At the DD-PBE0 on HSE06 geometries level, the O(i)–O(i) pair in 4H-SiC (4H polytype, charge +1, spin 1/2, about Cs symmetry) (remark: this charge is never the stable one) shows a sum of C atomic spin populations of 0.84 electrons, a sum of O atomic spin populations of 0.07 electrons and a sum of Si atomic spin populations of 0.09 electrons.

At the HSE06 hybrid DFT level, the S(Si)–C(Si) pair in Si (charge +1, spin 1/2, about C3v symmetry) (remark: sensitive to the k-mesh) shows a sum of C atomic spin populations of 0.60 electrons, a sum of S atomic spin populations of 0.02 electrons and a sum of Si atomic spin populations of 0.38 electrons.